Computed values

Task: estimate the r2SCAN-D4//ωB97X-D3(BJ) result for the gas-phase dissociative electron attachment e⁻ + Ga(NMe2)2 → Ga(NMe2) + NMe2⁻ (remark: not checked against measurements).
Answer: thermochemical threshold at 0 K 0.64 eV